DFT results

According to r²SCAN+rVV10, the (10-17) surface of Sr2CuO2Br (R-3m) has an E_surf of 0.7 J m⁻².
According to r²SCAN+rVV10, the (111) surface of Heusler Cu2HfAl (Fm-3m) has an E_surf of 2.3 J m⁻².
At the r²SCAN+rVV10 level, a (103)-oriented CaCo2Si2 surface (No. 139) (spin-restricted) shows an E_surf of 1.8 J m⁻².
According to r²SCAN+rVV10, a (101)-oriented LiSn3 surface (No. 139) (remark: perhaps lowered by a distortion) has an E_surf of 0.5 J m⁻².
According to r2SCAN, the (331) surface of LiSc2Os (Fm-3m) has an E_surf of 1.5 J m⁻².
At the r2SCAN level, a (112)-oriented LaMg2Si2 surface (No. 123) shows an E_surf of 1.2 J m⁻².
At the r²SCAN+rVV10 level, a (110)-oriented D022 TiAl3 surface shows an E_surf of 2.1 J m⁻².
At the LDA level, a (10-11)-oriented hexagonal TaB2 surface shows an E_surf of 2.0 J m⁻².
At the r²SCAN+rVV10 level, a (001)-oriented CaIr2Si2 surface (No. 139) shows an E_surf of 1.6 J m⁻².
According to r2SCAN, a (110)-oriented YMg2Si2 surface (No. 123) has an E_surf of 1.0 J m⁻².
According to r2SCAN, a (110)-oriented Zn16SeS15 surface (No. 217) (alternate slab termination) has an E_surf of 0.6 J m⁻².
At the r2SCAN level, a (110)-oriented HfZrOs2 surface (No. 225) shows an E_surf of 2.7 J m⁻².
According to r2SCAN, a (111)-oriented ThMg2Ge2 surface (No. 123) has an E_surf of 1.0 J m⁻².
According to r²SCAN+rVV10, a (10-14)-oriented Sr2AgO2Br surface (No. 166) has an E_surf of 0.6 J m⁻².
According to r²SCAN+rVV10, the (111) surface of CeOs2B2 (Fddd) has an E_surf of 2.1 J m⁻².
At the r2SCAN level, a (110)-oriented GeSi31 surface (No. 217) (remark: may be polar) shows an E_surf of 1.7 J m⁻².
According to r²SCAN+rVV10, the (221) surface of Heusler Cu2ZrAl (Fm-3m) has an E_surf of 2.1 J m⁻².
At the r²SCAN+rVV10 level, a (331)-oriented ZrAu2Zn surface (No. 225) shows an E_surf of 1.7 J m⁻².
According to r²SCAN+rVV10, the (111) surface of HfCu2Zn (Fm-3m) (remark: perhaps lowered by a distortion) has an E_surf of 2.2 J m⁻².
At the r2SCAN level, the (211) surface of HfSi31 (I-43m) (remark: may be polar) shows an E_surf of 1.4 J m⁻².